{"formula": "YCoGe2", "sg": "#63", "xc": "r2SCAN", "remark": "not checked against measurements", "ρ₀λ product along a (constant mean free path approximation) [×10⁻¹⁶ Ω m²]": 11.6, "ρ₀λ product along b (constant mean free path approximation) [×10⁻¹⁶ Ω m²]": 36.2, "product of bulk resistivity and electron mean free path for current along c, with constant mean free path [×10⁻¹⁶ Ω m²]": 9.30, "product of bulk resistivity and electron mean free path, averaged over current directions, with constant mean free path [×10⁻¹⁶ Ω m²]": 13.5}